Calculated properties

Al3Hf2Sc (Imma) was studied in PET-OMAD-S (machine-learned potential), where its Debye temperature derived from elastic moduli equals 347.0 K.
Within PET-OMat-S (machine-learned potential), NaSbSeS (P2/m) is found to have a Debye temperature derived from elastic moduli of 255.3 K.
Within PET-MAD-S 1.6 (machine-learned potential), Ru2Ca2BC (P4mm) is found to have a Debye temperature derived from elastic moduli of 336.6 K.
AgPdMgSr (R3m) was studied in PBEsol, where its Debye temperature derived from elastic moduli equals 233.5 K.
Within PBEsol, Mg2YPd (Cmcm) is found to have a Debye temperature derived from elastic moduli of 297.9 K.
Within SevenNet-l3i5 (machine-learned potential), Cu4AgPt3 (Pmm2) is found to have a Debye temperature derived from elastic moduli of 250.3 K.
ordered Mg0.5Cd0.5Te (Cm) was studied in PBEsol, where its Debye temperature derived from elastic moduli equals 168.4 K.
Ir5Ti6 (Cmmm) was studied in PBEsol, where its Debye temperature derived from elastic moduli equals 309.3 K.
Within PBEsol, ordered CdS0.2Se0.8 (I-4) is found to have a Debye temperature derived from elastic moduli of 188.7 K.
Within PBEsol, SnPb3O6 (R-3) is found to have a Debye temperature derived from elastic moduli of 311.9 K.
Within PET-OMat-S (machine-learned potential), Bi2PtRbCs (Cmcm) is found to have a Debye temperature derived from elastic moduli of 91.20 K.
PbScBa6O2 (Fm-3m) was studied in PBEsol, where its Debye temperature derived from elastic moduli equals 190.9 K.
BiCuRb5Sb (R3m) was studied in r²SCAN, where its Debye temperature derived from elastic moduli equals 103.9 K.
Within PBEsol, InAlBSb3 (Imm2) is found to have a Debye temperature derived from elastic moduli of 254.1 K.
Within rigid-ion Morse (force field), Ni3ZnMg4O8 (P-6m2) is found to have a Debye temperature derived from elastic moduli of 477.7 K.
In2PdZr (Cmcm) was studied in PBEsol, where its Debye temperature derived from elastic moduli equals 244.2 K.
Within PET-MAD-S 1.6 (machine-learned potential), V2TaNa9Te12 (P3m1) is found to have a Debye temperature derived from elastic moduli of 134.7 K.
GdSbO4 (P2/c) was studied in r²SCAN, where its Debye temperature derived from elastic moduli equals 446.7 K.
Al5N2PSb2 (Imm2) was studied in SevenNet-l3i5 (machine-learned potential), where its Debye temperature derived from elastic moduli equals 275.5 K.
CuMoTiHf (P4mm) was studied in PBEsol, where its Debye temperature derived from elastic moduli equals 302.6 K.
WNi6Cu5 (Cmmm) was studied in EAM (force field) (remark: doubtful: it relaxed to a cell whose proportions differ from the given one's by over 8%), where its Debye temperature derived from elastic moduli equals 358.7 K.
Within PET-MAD-S 1.6 (machine-learned potential), Ca2MgZnN (P4/mmm) is found to have a Debye temperature derived from elastic moduli of 419.7 K.
Within PBEsol, CuFeHf2 (Fm-3m) is found to have a Debye temperature derived from elastic moduli of 269.9 K.
CaSrBa2P2O (Immm) was studied in optB88-vdW, where its Debye temperature derived from elastic moduli equals 310.3 K.